First-principles data

vdW-DF2 run on lutetium zirconium oxide Lu2ZrO5, (001) thin film, thickness t ≈ 11 Å (ordered-cell indices), Sc substitution at the outermost Lu sites finished: ionisation energy = 5.51 eV
r²SCAN run on InBN2 (I-42d), (110) surface, 4.8 Å film finished: ionisation energy = 4.73 eV